Calculated properties

Compound  Symmetry  System  experiment  Method  Remark  Result
La₂MnH₆  Fm-3m  -  -  HSE  -  computed energy gap 0.00 eV
Cu₂HgSiTe₂S₂  C2  -  -  r²SCAN  -  atomic volume 23.3 Å3/atom
ZnCrO(PO₄)  C2/c  -  -  derived from the RPA on the spins' coupling (on r²SCAN+U's orbitals)  -  RPA stabilization energy of the lowest antiferro- or ferrimagnetic order over FM 19 meV per magnetic atom
Zr9S2  I41/amd  (213) surface  -  r²SCAN  -  E_surf 1.70 J/m2
PbNdO(0 0 1) surface  P4/nmm  -  -  r²SCAN+rVV10  -  E_surf 0.97 J/m2
Tc2FeGa3  P4/mmm  -  -  r²SCAN  -  compression modulus 167 GPa
Ca₂Ni₃O₈  C2/m  -  -  r²SCAN+rVV10  -  crystallographic density Dx 4.49 g/cm³; formation energy ΔEcp relative to the most competing phases -12 meV per atom; cohesion energy 4.97 eV per atom
K₄BaSb₂  R-3m  -  -  HSE  -  computed energy gap 1.36 eV
Sr₂La₂O₅(1 1 0) surface  Cmce  -  -  r²SCAN  -  E_surf 0.92 J/m2
Mg₂ZnAs₂  P3m1  -  -  HSE  -  computed energy gap 1.14 eV
CdI2-type ZrSe₂  -  -  density 5.47 g/cm³, cohesive energy 5.09 eV per atom (heats of formation)  r²SCAN+rVV10  -  crystallographic density Dx 5.38 g/cm³; formation energy ΔEcp relative to the most competing phases -127 meV per atom; cohesion energy 5.36 eV per atom
Y₂MnFeO₆  P2₁/c  -  -  HSEsol  -  computed minimum direct band gap 2.31 eV; crystallographic density Dx 5.85 g/cm³; formation energy ΔEcp relative to the most competing phases 18 meV per atom
Pt₂Te₃  R-3m  -  -  optB86b-vdW  -  crystallographic density Dx 10.64 g/cm³; formation energy ΔEcp relative to the most competing phases -2 meV per atom; total DOS at the Fermi energy 0.29 per eV per atom
C₄H₆O₃N₂  P2₁2₁2₁  -  -  r²SCAN+D4  -  computed energy gap 3.52 eV
Li2Sr3Sc2O5S2  I4/mmm  (103) surface  -  r²SCAN  -  E_surf 0.91 J/m2
chalcopyrite ZnGeP2  I-42d  -  smallest direct gap 2.39 eV (300 K, reflectance spectra)  HSE  -  computed minimum direct band gap 2.04 eV
YPt₂Zn₄(3 0 1) surface  P4₂/mnm  -  -  r²SCAN  -  WF 3.90 eV
LaCuNb₂O₇  I-4m2  -  -  r²SCAN  -  atomic volume 13.2 Å3/atom
VFeCoGe  F-43m  -  -  the RPA on formation and cohesion (on r²SCAN's orbitals)  from ferromagnetic hcp Co  RPA formation energy -0.174 eV per atom
Ti₄VGe₃  P-31m  -  -  r²SCAN  -  largest local moment 0.66 μ_B; magnetisation μ0M 0.05 T; abs(P(EF)) 0.00 %; energy advantage of parallel spin alignment over the best alternative arrangement 6 meV per magnetic atom
PbGa₂Br₄  Cmmm  -  -  r²SCAN+rVV10  -  atomic volume 33.4 Å3/atom
CrGeSbO6  P-421m  (100) surface  -  r²SCAN+U  -  E_surf 1.33 J/m2
Hf₂NbAl  Fm-3m  double counting: fixed, bands: pbesol, kelvin: 600  -  PBEsol+DMFT at 600 K with a fixed double counting, paramagnetic  -  DMFT bandgap Eg in the PM phase 0.0 eV; DMFT mass enhancement 1.08; linear specific-heat coefficient γ (DMFT, per f.u.) 9.7 mJ/(mol K²); maximum persistent local moment μ_loc (one Cartesian component, paramagnetic DMFT) 0.23 μ_B; highest DMFT-calculated instantaneous local moment along the quantization axis 1.67 μ_B
MnPd₂  Pnma  -  -  r²SCAN  -  crystallographic density Dx 9.96 g/cm³; formation energy ΔEcp relative to the most competing phases -13 meV per atom; cohesion energy 4.26 eV per atom; total DOS at the Fermi energy 0.20 per eV per atom
tetragonal LaBiOS₂  -  -  -  PBEsol with spin-orbit coupling  -  E_inv (PBEsol, negative for inverted bands) 3.00 eV
BaSi₇P₁₀  P1  -  -  HSE  -  computed energy gap 1.38 eV
O3-NaScO₂(10-14) surface  -  -  -  r²SCAN  -  E_surf 0.88 J/m2
orthorhombic GdTiO₃  -  -  -  r²SCAN+U  -  crystallographic density Dx 7.09 g/cm³; formation energy ΔEcp relative to the most competing phases -60 meV per atom
InSiS₃  P-31m  -  -  HSE  -  computed energy gap 2.23 eV
Ru4Ir5  I4/mmm  -  -  r²SCAN  -  shear modulus 243 GPa; Young's modulus E 596 GPa
HgPo  Fm-3m  -  density 11.1 g/cm³ (halite type)  r²SCAN  -  crystallographic density Dx 11.13 g/cm³; formation energy ΔEcp relative to the most competing phases 85 meV per atom; cohesion energy 1.30 eV per atom; total DOS at the Fermi energy 0.63 per eV per atom
wurtsalt ZnZrN2  P3m1  -  -  r²SCAN+rVV10  -  net magnetization 0.00 μB per atom